HSE06 run on La7Y24AlO48 (space group #148) finished: mass density = 5.29 g/cm^3, E_hull (compound itself excluded from the hull) = 51 meV/atom